Ca4MgTeS4 (space group Immm, no. 71)
functional: r²SCAN
atomic volume: 23.8 Å^3/atom

Sr5As3 (space group P63/mcm), Ge substituting for As, 1 in 12
functional: HSE06
ΔE_sub: 1.65 eV

Ta8Nb3 (0 0 1) (space group C2/m, no. 12), slab thickness = 10.9 Å
functional: PBEsol
specific surface energy: 2.98 J/m^2

SrPdAgGe2 (space group I-4m2, no. 119), Sb-for-Ge substitution (SbGe), sublattice concentration 1/10
functional: PBEsol
ΔE_sub: -0.18 eV

Hf3Zr3In (space group P63/m, no. 176), neutral B interstitial defect (B(i)), cell size N_atoms = 28
functional: r²SCAN
maximum displacement of a host atom from its unrelaxed position: 0.074 Å

LaYSi2O7 (space group C2)
functional: PBEsol
K0: 128 GPa

Sn5Si7 (space group Pmm2, no. 25), neutral Si vacancy (VSi) (site 4 of 7), cell size N_atoms = 24
functional: LDA
calculated HOMO-LUMO energy gap ΔEHL: 0.000 eV

Y3AgIn5 (space group P31m, no. 157)
functional: v2-sregTM
DOS within ~0.4 eV of EF: 0.450 states/eV per atom

RhPt3 (space group P4/mmm, no. 123), Pd-for-Pt substitution (PdPt) (site 1 of 2), biaxial ε∥ = +2.4% on (001), doping level 1/24
functional: LDA
remark: doubtful: it includes the strain energy of another functional's geometry
ΔE_sub: 0.04 eV

Ca4ZnAl (space group P4/mmm, no. 123)
functional: HSE06
remark: doubtful: it includes the strain energy of another functional's geometry
enthalpy of formation: -0.13 eV atom⁻¹

HfNb5Mn4Ru2 (space group I4mm, no. 107), pair in the far arrangement
functional: LDA
remark: doubtful: it includes the strain energy of another functional's geometry
pair interaction energy E_int (negative values indicate attraction): -0.200 eV

platinum, slab cut parallel to the (10-10) plane, approximately 10 Å thick
functional: WC
DOS within ~0.2 eV of EF: 1.314 states/eV per atom